formula	system	theory	remark	stable charge with the Fermi level at the VBM of monolayer WSe2 [e]	stable charge with the Fermi level at the CBM of monolayer WSe2 [e]
O vacancy with added 2 H near the interface of amorphous HfO2 on monolayer WSe2	at a depth of 2.0 Å in amorphous HfO2 from interface 1	r2SCAN+rVV10	one site in one model; shallow levels aren't counted; the passivant doesn't stay bonded at the defect; a nearby site is lower; a lower state of another sort isn't counted	4	0.00